ordered Ba<sub>0.5</sub>Sr<sub>0.25</sub>Ca<sub>0.25</sub>O<sub>2</sub> (Immm, orthorhombic); RPA@r²SCAN (remark: doubtful: the cell and its end members may not have kept one structure); formation energy referenced to the Cmmm phases of BaSrO<sub>4</sub> and BaCaO<sub>4</sub> -1.953 meV atom⁻¹